Simulation summary

NbN [Fm-3m] by RPBE (remark: doubtful: it includes the strain energy of another functional's geometry) -> formation energy from the elements -0.80 eV per atom; vs experiment: NbN (phase not stated): formation enthalpy = -56.2 kcal/mol (298 K)
BaSbPO2 [#123] by MACE-MPA-0 (machine-learned potential) -> C44 17.85 GPa, ν_VRH 0.281, longitudinal sound velocity v_l (polycrystalline) 4.615 km/s, transverse acoustic velocity v_T in polycrystalline form 2.545 km/s, Debye temperature from elastic wave velocities 312.8 K
CoPdNi2Si8 [Cm], at 1.5 GPa by r2SCAN meta-GGA -> lattice parameter a 12.74 Å, unit-cell edge length b 3.815 Å, cell length c 6.679 Å, volumetric mass density 5.261 g/cm^3, mean nearest-neighbor separation 2.310 Å, shortest center-to-vertex distance in the Si coordination polyhedron 2.284 Å
Na2BaMgP2O8 [#147], under biaxial strain of -2.25% in the (0001) plane by DFT (PBE) -> out-of-plane strain ε_⊥ for the (0001) orientation 1.738 %
4H hexagonal Ag by DFT (PBE) -> DOS within ~0.2 eV of E_F 0.283 states/eV per atom, mean Fermi velocity ⟨v_F⟩ 13.41 10⁵ m/s, modulus of rigidity (Hill average) 28.58 GPa, polycrystalline Young's modulus (Hill) 77.75 GPa, C11 129.7 GPa, C12 79.74 GPa; vs experiment: Ag (Fm-3m): shear modulus = 30 GPa (polycrystal, annealed, commercial purity), Young's modulus = 82.7 GPa (isotropic)
Sr2AlTaO6 [#123], lattice parameters set to Sr2ScTaO6 values by DFT (PBEsol) (remark: doubtful) -> direction-averaged hole mass m_h (harmonic mean) 1.381 mₑ
NaAlTe2 [#140], uniaxial strain ∥ [100]: +3% by SCAN -> E_strained − E_unstrained -0.202 meV/atom, σ_uniaxial (tensile > 0) -0.028 GPa
Hf3PtSi4 [#6], lattice parameters set to Ti3PtSi4 values by DFT (PBEsol) -> mean nearest-neighbor separation 2.454 Å, avg. NN distance at the Hf site (7 neighbors) 2.622 Å
ScBiFe2O6 [#146] by r2SCAN meta-GGA (remark: doubtful) -> direction-averaged hole mass m_h (harmonic mean) 1.501 mₑ
InS, two-dimensional structure, lattice parameters set to InSe values by SevenNet-l3i5 (machine-learned potential) (remark: without LO-TO splitting) -> highest optical phonon frequency at Γ 234 cm^-1
Ba2ScNbO6 [#123] by DFT (PBE) -> calculated E_g^dir 0.737 eV
HfCo2Cu [#156] by MACE-MPA-0 (machine-learned potential) (remark: without LO-TO splitting) -> highest optical phonon frequency at Γ 225 cm^-1
Hg2BeTe3 [P3m1] by DFT (PBEsol) -> volumetric mass density 7.241 g/cm^3, mean nearest-neighbor separation 2.624 Å, lattice parameter a 4.390 Å, cell length c 10.89 Å, avg. NN distance at the Be site (4 neighbors) 2.564 Å
ordered MoSe0.5Te1.5, two-dimensional structure, uniaxially strained by +1% along a shortest lattice vector by DFT (PBEsol) -> calculated energy gap 1.12 eV
ZnCd5Te6 [#157] by PBE+D3(BJ) (remark: doubtful: it includes the strain energy of another functional's geometry) -> formation energy from the elements -0.34 eV per atom
IrPt2NiSi4 [#6], at 8 GPa by DFT (PBEsol) -> DOS within ~0.2 eV of E_F 0.249 states/eV per atom
LuNaSSe [I41md], +1.5% uniaxial strain along [110] by r2SCAN+D3(BJ)-ATM -> ε_s 18.0
Sr2TiSnO6 [#87], at 6 GPa by DFT (PBE) -> volumetric change -3.576 %
Pt2NiCuAl12 [P3m1], at 20 GPa by r2SCAN meta-GGA -> DOS within ~0.4 eV of E_F 0.248 states/eV per atom
SnGeSiCO8 [#44] by r2SCAN meta-GGA -> m_e* 0.40 mₑ
willemite-II Si3N4, uniaxial strain ∥ [111]: +1.2% by DFT (PBE) (remark: doubtful) -> direction-averaged hole mass m_h (harmonic mean) 1.332 mₑ
Fe2Co2PdNi [#123] by AM05 -> total magnetic moment per atom 1.67 μB/atom
NaLiBi2O6 [#146] by rSCAN (remark: doubtful: it includes the strain energy of another functional's geometry) -> formation energy from the elements -1.29 eV per atom
PdNi [#187] by DFT (PBEsol) -> in-plane Drude plasma frequency 6.011 eV, bare c-axis plasma frequency ω_p,c 6.059 eV, bulk resistivity × MFP, directional mean 5.304 10⁻¹⁶ Ω m², basal-plane resistivity scaling figure of merit (ρ_0λ) 5.674 10⁻¹⁶ Ω m², c-axis resistivity–mean free path product 4.692 10⁻¹⁶ Ω m², ν_VRH 0.358